{"formula": "hafnium zirconate", "sg": "Pc", "case": "oxygen divacancy, polar orthorhombic phase, Hf and Zr in alternate (001) planes, charge +1, spin 1/2, on the O site with 1 Hf and 2 Zr at a mean 2.11 Å and the O site with 2 Hf and 2 Zr at a mean 2.19 Å, about C1 symmetry, nucleus: Hf with 7 O at 2.04 to 2.26 Å, 6.5 Å from the atom with the most spin", "xc": "r2SCAN on HSE06 geometries", "net spin on the atom (in its Voronoi cell) [electrons]": 0.004}
{"formula": "wurtzite GaN", "sg": "P63mc", "case": "vacancy of Ga next to a vacancy of N, charge +2, spin 1, about Cs symmetry, nucleus: Ga with 4 N at 1.93 to 1.94 Å, 1.93 Å from the atom with the most spin, mean of 2 alike", "xc": "r2SCAN on HSE06 geometries", "net spin on the atom (in its Voronoi cell) [electrons]": -0.002}
{"formula": "α-quartz SiO2", "sg": "P3221", "case": "vacancy of O next to interstitial H, charge 0, spin 1/2, about C1 symmetry, nucleus: Si with 3 O at 1.62 to 1.64 Å, with the most spin", "xc": "HSE06", "remark": "this charge is never the stable one", "net spin on the atom (in its Voronoi cell) [electrons]": 0.627, "net s spin on the atom (in its PAW sphere) [electrons]": 0.126, "net p spin on the atom (in its PAW sphere) [electrons]": 0.165, "net d spin on the atom (in its PAW sphere) [electrons]": 0.020}
{"formula": "elemental silicon-I", "case": "interstitial Hf atom, charge 0, spin 1, about C3v symmetry, nucleus: Si with 4 Si at 2.31 to 2.36 Å, 4.83 Å from the atom with the most spin, mean of 3 alike", "xc": "HSE06", "remark": "the ground state is unsure; sensitive to the k-mesh", "net spin on the atom (in its Voronoi cell) [electrons]": 0.012, "net s spin on the atom (in its PAW sphere) [electrons]": 0.003, "net p spin on the atom (in its PAW sphere) [electrons]": 0.001, "net d spin on the atom (in its PAW sphere) [electrons]": 0.002}